Computed values

We ran optB86b-vdW on a neutral B interstitial in epsilon-ZrH2 [I4/mmm] (24-atom cell, H-rich) (remark: doubtful: it includes the strain energy of another functional's geometry) and found that its formation energy E_f is 1.62 eV.
When Al2GeSiO7 [Cm] is calculated with DFT-PBEsol, the volume is 10.5 Å³/atom.
We ran DFT (r2SCAN) on tetragonal Li2ClF [P4/mmm, tetragonal] (remark: doubtful: the cells may differ in a second way, such as a distortion that only some of them made, so their differences needn't come from the stated change) and found that its theoretical band gap is 7.31 eV.
We ran r2SCAN+D3(BJ) on a (001)-oriented slab of SnCuAg (≈13 Å thick, Sn → In substitution at the outermost Sn sites) and found that its workfunction is 4.12 eV.
We ran DFT (LDA) on trigonal Na5KSb2 [P3m1, trigonal] and found that its harmonic mean of the directional hole effective masses is 0.604 m_e and its E_mix (ref. Na3Sb and K3Sb, both P63/mmc) is 2.763 meV per atom.
We ran PET-OMat-S+D3(BJ) (machine-learned potential) on the neutral point defect V_O in rutile SnO2 [P42/mnm, tetragonal] (24-atom host supercell, Sn-rich regime) and found that its formation energy E_f is 1.55 eV.
When the (001) orthorhombic CaSrGe surface [Pnma, orthorhombic] (4.6 Å thick) is calculated with PBEsol+D3(BJ), the ionization potential is 1.08 eV.
We ran DFT-PBEsol on tetragonal HgMgLi2 [P4/mmm, tetragonal] (remark: doubtful: it includes the strain energy of another functional's geometry) and found that its E_mix (ref. LiHg and LiMg, both Pm-3m) is -44.22 meV per atom.
When the (100) surface of BaAl4 [I4/mmm] (11.3 Å film) is calculated with DFT-PBE (remark: doubtful: it includes the strain energy of another functional's geometry), the surface energy is 0.77 J/m^2.
We ran DFT (LDA) on a neutral H interstitial in C [Fmmm] (24-atom cell, from the pure elements) (remark: doubtful: it includes the strain energy of another functional's geometry) and found that its formation energy E_f is 1.26 eV.
We ran r2SCAN+rVV10 on the (100) tetragonal Co2YGe2 surface [I4/mmm, tetragonal] (7.8 Å thick) and found that its workfunction is 4.35 eV.
We ran PET-MAD-S 1.6 (machine-learned potential) on rhombohedral ZrSiC2 [R3m, rhombohedral] (remark: doubtful: the cell is unstable against strain in DFT) and found that its bulk modulus is 157 GPa.
We ran SevenNet-l3i5 (machine-learned potential) on trigonal TiGeSi2C2Sn2 [P3m1, trigonal] and found that its elastic stiffness constant C11 is 111.4 GPa, its elastic stiffness constant C12 is 60.43 GPa, its elastic stiffness constant C13 is 65.09 GPa, its elastic stiffness constant C33 is 178.0 GPa, its elastic stiffness constant C44 is -1.19 GPa and its highest Gamma-point phonon wavenumber of the calculated cell is 892.0 cm-1.
We ran DFT-PBEsol on the (001) surface of Ta2NbSi6 [C222] (13.1 Å film) and found that its surface energy is 2.65 J/m^2.
When the (010) surface of W3Ag2 [Fmmm] (4.4 Å film) is calculated with DFT-PBEsol, the average nearest-neighbor distance is 2.624 angstrom, the z_max − z_min of the slab's atomic positions is 2.429 angstrom and the separation of the closest pair of atoms is 2.454 angstrom.
When a (0001)-oriented slab of In3Ni2 (thickness ≈ 10 Å) is calculated with vdW-DF, the density of states within about 0.2 eV of the Fermi energy is 0.463 states/eV per atom.